Simulation summary

* CuAl2 (I4/mcm), randomly placed Zr atoms on Al sites, 11.9 per 100 lattice sites, or 18% of the Al sites: GGA-PBEsol (remark: many defects may have changed form on relaxing) root-mean-square displacement of the atoms from their lattice sites 0.32 Å, largest principal strain against the perfect crystal at equal volume (in any cell, uncertain by up to 2 points) 2.3 %